First-principles data

When the reaction H* + H* → H2(g) (recombinative desorption) with one atom from each of two neighbouring top atoms that aren't dimerised (SiH-H and SiH-H) on H-covered Ge(001)-2×1, with its top layer of Si (A = 2.56 nm² per surface cell) is calculated with r2SCAN+rVV10 (remark: this method missed its lab check on barriers; a lower path may exist), the activation energy barrier (Ea) is 2.70 eV and the barrier for the back reaction of the adsorbed products is 2.45 eV.
We ran r2SCAN-D4//ωB97X-D3(BJ) on the gas-phase dissociation AlH(NMe2)2 → AlH(NMe2) + NMe2 (remark: not checked against measurements) and found that its bond dissociation energy at 0 K is 3.58 eV.
We ran r2SCAN-D4/SMD//B3LYP-D4 on the aqueous reaction in which a water molecule, assisted by HF, cleaves the Si-F bond of Si(OH)F₂-F (extra explicit waters: 3, etchant: 1 M, mechanism: associative) (remark: this method missed its lab check; the change with temperature is unreliable) and found that its base-10 logarithm of the per-bond Eyring rate in s⁻¹ at 80 °C and an etchant concentration of 1 mol L⁻¹ is 4.3.
We ran rev-vdW-DF2 on the band of the bend of OH bonded to Hf and Zr (the highest in wavenumber of 3 such; one mode per cell) at the reacting site after the step O-H* + HfCl4 → O-HfCl3* + HCl on hydroxylated monoclinic ZrO2(-111), with 4.5 bridging OH per nm² (1.3 nm² cell) (remark: such values missed their lab check in r2SCAN+rVV10; the product may have lower forms) and found that its harmonic frequency is 754 cm^-1.